Calculated properties

* tetragonal Y5BSe4 [No. 87]: r2SCAN meta-GGA DOS at EF 0.30 per eV per atom
* orthorhombic La2AgIn [No. 25]: r2SCAN meta-GGA DOS at EF 1.00 per eV per atom
* monoclinic FeCuZn4 [No. 12]: r2SCAN meta-GGA DOS at EF 0.33 per eV per atom
* tetragonal CaAgIn5 [No. 123]: r2SCAN meta-GGA DOS at EF 0.45 per eV per atom